Compound; Symmetry; Theory; Mean interatomic distance between bismuth and its 9 nearest neighbouring atoms [angstrom]
orthorhombic Ca₂Ag₂BiSb; Pmc2₁; r²SCAN; 3.139